{"formula": "reaction Al(OH)3(g) + e⁻ → Al(OH)2⁺(g) + OH⁻(g) + e⁻", "xc": "B2GP-PLYP-D3(BJ)//ωB97X-D3(BJ)", "remark": "not checked against measurements; a structure keeps a stray imaginary mode", "thermochemical threshold at 0 K [eV]": 10.98}
{"formula": "a-SiO2 slab with 4.1 surface OH per nm²", "case": "reaction Ru(cymene)(chd) → Ru(cymene)* + chd (with further changes of bonds; Ru(cymene)(chd) = (1,3-cyclohexadiene)(p-cymene)ruthenium), 1.45 nm² cell, gas at 10 Pa", "xc": "transition-state theory on rev-vdW-DF2//r2SCAN+rVV10", "remark": "this method missed its lab check on sticking probabilities; a lower path may exist; one patch of a glass that a learned potential made; other bonds change too; the products lie above the transition state; the saddle may be that of another motion; the slab has a lower form; with estimated vibrations", "Arrhenius activation energy for reaction from the adsorbed state (250 °C) [eV]": 1.64, "log10 of the rate constant from the adsorbed state in s⁻¹ at 250 °C": -3.7, "log10 of the reaction probability per impingement at T = 250 °C": -13.6}
{"formula": "Cu", "sg": "Fm-3m", "case": "type-B ledge (close-packed, with a triangular microfacet as its riser) on the (111)-oriented surface, unreconstructed, one layer high, from the vicinal (221) surface with terraces 7.3 Å wide", "xc": "LDA on rescaled PBEsol geometries", "remark": "the same calculation in r2SCAN+rVV10 missed its lab check", "step energy per repeat unit along the edge [meV]": 326, "formation energy per unit length of step edge [meV/Å]": 130.8}
{"formula": "unsupported 5-cation-layer ZrO2 (111) slab cleaved from the monoclinic P21/c phase", "case": "with 5 H2O taken up on each face per 49 Å² cell", "xc": "one-shot HSE06 on r2SCAN+rVV10 orbitals and geometries", "remark": "not checked against measurements; some molecules are loosely bound and turn easily; sensitive to the arrangement of H", "IE shift vs. bare film (from bulk Ev, avg. of both faces) [eV]": -1.70}
{"formula": "TaSi2 (10-12) surface", "sg": "P6_422", "case": "outer planes as cut: Si2/Si/TaSi/Ta at depths of 0.0/0.5/0.9/1.3 Å", "xc": "rev-vdW-DF2", "remark": "not checked against measurements", "surface formation energy (at mid-range chemical potentials) [J/m2]": 2.06, "surface formation energy (Si-poor limit) [J/m2]": 2.10, "surface formation energy (Si-rich limit) [J/m2]": 2.01}
{"formula": "crystalline SbCl5", "case": "molecular crystal, space group C2221", "xc": "rev-vdW-DF2", "mean distance between bonded antimony and chlorine atoms [Å]": 2.353, "shortest intermolecular d(Cl···Cl) [Å]": 3.22, "shortest intermolecular Sb···Cl distance [Å]": 4.35}
{"formula": "surface step SiHI(ads) → SiH(ads) + I(ads) on CsCl-structured RuSi(110) with mixed Ru/Si termination", "xc": "harmonic transition-state theory on RPBE//rev-vdW-DF2", "remark": "the saddle is mainly another motion than the bond's breaking", "log10 of the forward rate coefficient in s⁻¹ at 200 °C": 11.0, "log10 of the forward rate coefficient in s⁻¹ at 300 °C": 11.2, "log10 of the forward rate coefficient in s⁻¹ at 400 °C": 11.3, "300 °C reverse rate constant per site at unit coverages, log10(k/s⁻¹)": 10.7}
{"formula": "the intermediate in the aqueous cleavage of the Si-O bond of Si(OSiH3)(OH)2-OSiH3 (a cluster model of SiO2) by OH⁻ with N(CH3)4⁺", "case": "3 further explicit waters, etchant at 1 mol/L, its parts already together, associative path; at this point: adduct", "xc": "B3LYP-D4/C-PCM", "length of the Si–O bond to the leaving group [Å]": 1.792}
{"formula": "H substitutional at the Se site of freestanding single-layer 1T-SnSe2", "xc": "dielectric-dependent range-separated hybrid r2SCAN", "remark": "a shallow level, mostly set by the cell's size; depends on the cell's size; such values missed their lab check", "(0/+1) thermodynamic transition level above the valence band edge [eV]": 1.63, "(0/+1) thermodynamic transition level below the conduction band edge [eV]": 0.73, "(+1/0) charge transition level relative to the vacuum level [eV]": -5.42}
{"formula": "clean TiN (100) facet", "case": "reaction Mo(MeCp)(CO)2(NO) → O* + C8H7MoNO2* (Mo(MeCp)(CO)2(NO) = dicarbonyl(methylcyclopentadienyl)(nitrosyl)molybdenum) at a full inhibitor layer of bis(dimethylamino)dimethylsilane (bound by SiMe2(NMe2)2 → SiC4H12N* + C2H6N*; 1.1 per nm²), 1.78 nm² cell, gas at 10 Pa", "xc": "transition-state theory on optB88-vdW//r2SCAN+rVV10", "remark": "not checked against measurements; from a constrained structure, not a true saddle; its electronic state is in doubt; the rate leaves out the wait in a deeper state, so may be far too fast; the top may be a constrained point on the way into the layer; with estimated vibrations", "Arrhenius activation energy for reaction from the adsorbed state (250 °C) [eV]": 1.14, "log10 of the rate constant from the adsorbed state in s⁻¹ at 250 °C": 2.5, "log10 of the backward rate constant (s⁻¹) at 250 °C": -10.8, "log10 of the reaction probability per impingement at T = 250 °C": -4.8}
{"formula": "amorphous HfO2 surface with OH at an areal density of 6.7 nm⁻²", "case": "surface O atom (bonded to 3 Hf; 3.9 Å below the adsorbate-free surface's top heavy atom) beside intact adsorbed ZrCp(NMe2)3, coverage 0.84 per nm²", "xc": "PBEsol ΔSCF on r2SCAN+rVV10 geometries", "remark": "its lab check passed, but had no case like this; one small patch, and a learned potential made the glass; a bond of the surface opens", "binding energy Eb of the oxygen 1s level with respect to the vacuum level of the surface without adsorbates (calibrated to one measured line) [eV]": 534.38, "O 1s relative binding energy (substrate line set to zero) [eV]": -0.13}
{"formula": "the reaction cyclo[CCHCHCH(O)CHCH]* + O* → cyclo[CCCHCH(O)CHCH]* + OH* on Ru(10-15)", "xc": "optB88-vdW//rev-vdW-DF2", "remark": "not checked against measurements", "ΔE of reaction with adsorbates at infinite separation [eV]": 0.39}